Calculations on Mg2CdHgTe4 (space group Cm) with RPBE yield a mean electron mass of 0.11 electron masses.
Calculations on Ge2CN4 (space group Aea2) with PBEsol (remark: doubtful) yield a lattice constant b of 14.31 Å and a mean distance from the Ge site to its 4 nearest neighbours of 1.840 Å.
With HSE06, we obtain for spinel MgRh2O4 (space group Fd-3m) a calculated smallest direct gap of 3.149 eV.
Calculations on LaFe2B2 (space group Fddd) with PBE yield an energy of formation of -0.32 eV per atom.